Computed values

| Formula | Space group | Case | Method | Remark | Result |
|---|---|---|---|---|---|
| HfZrO4 (HZO) | C2/m, No. 12 | neutral V_Hf, 36-site supercell | LAK | - | net spin magnetic moment per cell 4 Bohr magnetons; maximum atom-resolved spin moment 0.715 Bohr magnetons |
| AlGaPAs | Pmm2, No. 25 | neutral V_Ga, 32-site supercell | r2SCAN meta-GGA | doubtful: the moment doesn't fit the electron count, so bands are partly filled on this k-mesh | net spin magnetic moment per cell 1.889 Bohr magnetons; maximum atom-resolved spin moment 0.205 Bohr magnetons |
| ZnSnN2 (zinc tin nitride) | R3m, No. 160 | neutral V_Sn, 28-site supercell | GGA-PBEsol | doubtful: the moment doesn't fit the electron count, so bands are partly filled on this k-mesh | net spin magnetic moment per cell 1.7 Bohr magnetons; maximum atom-resolved spin moment 0.703 Bohr magnetons |
| zircon-type yttrium orthovanadate | - | neutral H_i, 36-site supercell | r2SCAN meta-GGA | - | net spin magnetic moment per cell 1.002 Bohr magnetons; maximum atom-resolved spin moment 0.877 Bohr magnetons |
| MoWSeTe3 | P3m1, No. 156 | P_Se, 1/4 substitution | HSE06 hybrid DFT | doubtful | net spin magnetic moment per cell 0.500 Bohr magnetons; maximum atom-resolved spin moment 0.096 Bohr magnetons |
| HfMg4N4 | P-43m, No. 215 | neutral Hf_Mg (site 1 of 2), 36-site supercell | GGA-PBE | doubtful: the moment doesn't fit the electron count, so bands are partly filled on this k-mesh | net spin magnetic moment per cell 0.876 Bohr magnetons; maximum atom-resolved spin moment 0.278 Bohr magnetons |
| Li6GeMoO8 | P2 | F substituting for O (next to 5 Li and 1 Mo), 6.25% F | GGA-PBE | - | net spin magnetic moment per cell 1 Bohr magnetons |
| Al3As2P | P3m1 | Fe substituting for Al (next to 3 As and 1 P), 1 in 12 | GGA-PBE | doubtful: the moment doesn't fit the electron count, so bands are partly filled on this k-mesh | net spin magnetic moment per cell 4.549 Bohr magnetons; maximum atom-resolved spin moment 3.279 Bohr magnetons |
| B6Sb5N | P31m, No. 157 | Si_B (site 3 of 3), 1/18 substitution | GGA-PBE | doubtful | net spin magnetic moment per cell 0.181 Bohr magnetons; maximum atom-resolved spin moment 0.018 Bohr magnetons |
| GeSe (germanium selenide) | - | Cl_Se in a sheet, biaxially strained in plane by -1%, doped at 1 in 16 | GGA-PBE | doubtful: the moment doesn't fit the electron count, so bands are partly filled on this k-mesh | net spin magnetic moment per cell 0.500 Bohr magnetons; maximum atom-resolved spin moment 0.024 Bohr magnetons |
| wurtzite beryllium oxide | - | neutral F_i, 36-site supercell | DFT-LDA | - | net spin magnetic moment per cell 1 Bohr magnetons; maximum atom-resolved spin moment 0.544 Bohr magnetons |
| Sc4YN5 | R-3m, No. 166 | Si_N (site 1 of 3), 1/15 substitution | GGA-PBEsol | doubtful | net spin magnetic moment per cell 0.150 Bohr magnetons; maximum atom-resolved spin moment 0.027 Bohr magnetons |
| Mg5ZnO6 | C2/m | Cu substituting for Mg (site 2 of 3), 20% Cu | revTPSS | - | net spin magnetic moment per cell 1 Bohr magnetons; maximum atom-resolved spin moment 0.607 Bohr magnetons |
| GaAl7P8 | R3m | neutral P vacancy (site 8 of 8), 48-atom cell | GGA-PBEsol | doubtful: the moment doesn't fit the electron count, so bands are partly filled on this k-mesh | net spin magnetic moment per cell 0.876 Bohr magnetons; maximum atom-resolved spin moment 0.055 Bohr magnetons |
| BiSbTe3 | - | neutral V_Bi in a sheet, 20-site supercell | GGA-PBEsol | doubtful: the moment doesn't fit the electron count, so bands are partly filled on this k-mesh | net spin magnetic moment per cell 0.677 Bohr magnetons; maximum atom-resolved spin moment 0.042 Bohr magnetons |
| GeSi2N4 | Cc, No. 9 | vanadium replacing Si (site 1 of 2), 1/8 substitution | DFT-LDA | - | net spin magnetic moment per cell 1 Bohr magnetons; maximum atom-resolved spin moment 0.678 Bohr magnetons |
| YInO3 | R32 | neutral In vacancy, 30-atom cell | WC | - | net spin magnetic moment per cell 3 Bohr magnetons; maximum atom-resolved spin moment 0.323 Bohr magnetons |
| In2YN3 | P-3m1, No. 164 | neutral V_Y, 24-site supercell | GGA-PBEsol | doubtful: the moment doesn't fit the electron count, so bands are partly filled on this k-mesh | net spin magnetic moment per cell 2.82 Bohr magnetons; maximum atom-resolved spin moment 0.261 Bohr magnetons |
| GeBi2S2Te2 | - | As substituting for S (6-fold site) in a sheet, 1 in 8 | GGA-PBEsol | doubtful: the moment doesn't fit the electron count, so bands are partly filled on this k-mesh | net spin magnetic moment per cell 0.718 Bohr magnetons; maximum atom-resolved spin moment 0.039 Bohr magnetons |
| hexagonal cesium magnesium chloride | P63/mmc, No. 194 | neutral V_Cs, 30-site supercell | PBEsol+D3 | doubtful: the moment doesn't fit the electron count, so bands are partly filled on this k-mesh | net spin magnetic moment per cell 0.739 Bohr magnetons; maximum atom-resolved spin moment 0.060 Bohr magnetons |
| Cu2FeSnS4 (CFTS) | Fmm2, No. 42 | Sb_Sn, 1/4 substitution | GGA-PBE | doubtful | net spin magnetic moment per cell 0.025 Bohr magnetons; maximum atom-resolved spin moment 3.115 Bohr magnetons |
| WSSe | P-6m2, No. 187 | neutral V_W (next to 6 S), 24-site supercell | r2SCAN meta-GGA | doubtful: the moment doesn't fit the electron count, so bands are partly filled on this k-mesh | net spin magnetic moment per cell 1.44 Bohr magnetons; maximum atom-resolved spin moment 0.112 Bohr magnetons |
| cubic perovskite potassium nickel trifluoride | - | neutral V_F, 40-site supercell | GGA-PBE | doubtful: the cell isn't fully relaxed | net spin magnetic moment per cell 1 Bohr magnetons; maximum atom-resolved spin moment 1.568 Bohr magnetons |
| Ga2In2Se3Te | P3m1, No. 156 | Bi_Te, 1/4 substitution | RPBE | doubtful: the moment doesn't fit the electron count, so bands are partly filled on this k-mesh | net spin magnetic moment per cell 0.667 Bohr magnetons; maximum atom-resolved spin moment 0.135 Bohr magnetons |